Computed values

An O atom (bonded to 4 Zn; 2.57 Å from the defect) at interstitial H (charge -1; as a hydroxyl; nearest metals Zn at 2.3 Å, Zn at 2.4 Å, Ga at 2.7 Å, Zn at 2.9 Å and Ga at 3.0 Å) in amorphous indium gallium zinc oxide with an atomic ratio of In:Ga:Zn = 2:1:3 was studied in HSE06 on r²SCAN geometries (remark: such values missed their lab check; a learned potential made the glass; it may ionize in a larger cell; metals trap two of the electrons, and in HSE06 such forms are almost never as stable as charge +1), where its C_Q (e²qQ/h) of ¹⁷O equals 3.18 MHz. The band of the umbrella of CH3 bonded to O (2 modes per cell) at the reacting site after the step N-H* + SiPh(OMe)3 → N-SiPh(OMe)2* + MeOH on (0001) face of beta-Si3N4 carrying 6.0 NH2 sites and 6.0 NH sites per nm² (cell area 1.5 nm²) was studied in DFT (PBEsol) (remark: such values missed their lab check in r2SCAN+rVV10; the product may have lower forms), where its intensity-weighted harmonic frequency ΣI_iω_i/ΣI_i equals 1403 1/cm. Within DD-PBE0 on HSE06 geometries, the complex formed by a Zn-on-Al substitution and a Ge-on-Al substitution in wurtzite aluminum nitride (charge -1, spin 1/2, about C1 symmetry, nucleus: Zn with 4 N at 2.01 to 2.06 Å, part of the defect, 3.24 Å from the atom with the most spin) (remark: this charge is never the stable one) is found to have a ⁶⁷Zn quadrupolar coupling constant C_Q of 4.51 MHz and a Voronoi atomic spin population ρ of 0.000 electrons. The reaction H2S → SH* + H* (dissociative adsorption) on GaN(10-10) surface without adsorbates (0.99 nm² surface cell) was studied in r²SCAN+rVV10 (remark: not checked against measurements), where its reaction energy relative to the separated reactants equals -2.86 eV.